Within DFT (r2SCAN), orthorhombic PdCd6 (221) (#63) is found to have a surface energy σ of 0.78 J m-2.

tetragonal ZnBeGe2N4 (#82) was studied in DD-r2SCANH with spin-orbit coupling, where its DD-r²SCANH direct–fundamental gap difference Eg,dir − Eg equals 0.00 eV.